First-principles data

NaLiZnSe2(001) in C2/m, no. 12 (7.9 Å thick film) was studied in HISS, where its calculated band gap equals 3.13 eV.
ordered CdS0.4Se0.6(100) in Imm2, no. 44 (8.5 Å thick film) was studied in HSEsol, where its calculated band gap equals 2.31 eV.
The (110) surface of ScTiPd2 in P4/mmm (8.9 Å film) was studied in LDA, where its calculated band gap equals 0.00 eV.
Within HSE, Ba2CuN2(100) in I4/mmm, no. 139 (6.0 Å thick film) is found to have a calculated band gap of 0.00 eV.